{"compound": "monoclinic BiSbTe3", "space_group": "P2/m", "system": "silver interstitial (Ag(i)), ordered phase of the alloy", "method": "DD-RSH-CAM", "nearest-neighbour distance d_NN of Ag (neighbour: Te), charge +1 [Å]": 2.97}